First-principles data

## Al-substituting Cl at the [001] symmetric tilt Σ5 (210) grain boundary in CsCl-type NiAl, A = 0.73 nm² per solute
PBEsol results
remark: not checked against measurements
segregation energy from a substitutional site in bulk NiAl (negative if bound) (most stable site): -1.83 eV